compound  case  theory  remark  transition level below conduction band (+2/0) [eV]  transition level above valence band (+2/0) [eV]
defect of charge +2 consisting of holes self-trapped as a peroxide in amorphous InGaZnO$_{4}$ obtained by cooling at 270 kelvin per picosecond  mean value for sites at the upper edge of the valence band  HSE  a learned potential made the glass; not checked against measurements, and a related check on crystals missed  1.77  0.71